Calculated properties

hexagonal GaRuY [P-62m], in the ScRuGa lattice
functional: r2SCAN meta-GGA
density of states N(E) averaged over approximately E_F ± 0.2 eV: 0.601 states/eV per atom

tetragonal IrO2 (iridium dioxide) [P42/mnm], under uniaxial strain of +1% in the [100] direction
functional: WC
density of states N(E) averaged over approximately E_F ± 0.2 eV: 0.485 states/eV per atom

orthorhombic SnInAg [Amm2]
functional: SCAN+rVV10
density of states N(E) averaged over approximately E_F ± 0.2 eV: 0.378 states/eV per atom
average Fermi velocity: 10.27 10⁵ m/s

orthorhombic Zn2Au3 [Immm]
functional: MVS
density of states N(E) averaged over approximately E_F ± 0.2 eV: 0.224 states/eV per atom

InTeS [Cmcm], at 3 GPa
functional: PBEsol+D3(BJ)
remark: doubtful: the result may owe much to the strain of another method's geometry
density of states N(E) averaged over approximately E_F ± 0.2 eV: 0.192 states/eV per atom

tetragonal CuMoTi [P4/nmm]
functional: DFT (PBEsol)
density of states N(E) averaged over approximately E_F ± 0.2 eV: 0.518 states/eV per atom
Voigt–Reuss–Hill shear modulus: 86.95 GPa
Young's modulus (Voigt–Reuss–Hill average): 226.0 GPa
single-crystal elastic constant C11: 309.3 GPa
single-crystal elastic constant C12: 141.4 GPa
single-crystal elastic constant C13: 120.2 GPa

cubic AlCaF6 [Fm-3m], under uniaxial strain of +0.75% in the [111] direction
functional: vdW-DF3-opt1
density of states N(E) averaged over approximately E_F ± 0.2 eV: 1.359 states/eV per atom
strain energy per atom: 0.055 meV per atom
uniaxial stress σ (positive in tension): 0.138 GPa

orthorhombic AlInCuZr [Pmmm]
functional: DFT-LDA
density of states N(E) averaged over approximately E_F ± 0.2 eV: 0.344 states/eV per atom
average Fermi velocity: 5.866 10⁵ m/s

ZrSSe [P-3m1], on the lattice of PtSSe
functional: r2SCAN meta-GGA
density of states N(E) averaged over approximately E_F ± 0.2 eV: 0.125 states/eV per atom

RhPt2 [Immm]
functional: r2SCAN+SOC
density of states N(E) averaged over approximately E_F ± 0.2 eV: 1.723 states/eV per atom

cubic AlMgCu6 [Fm-3m]
functional: HISS+SOC
density of states N(E) averaged over approximately E_F ± 0.2 eV: 0.227 states/eV per atom

tetragonal CuRuBa2N [P4/mmm]
functional: vdW-DF-cx
density of states N(E) averaged over approximately E_F ± 0.2 eV: 0.393 states/eV per atom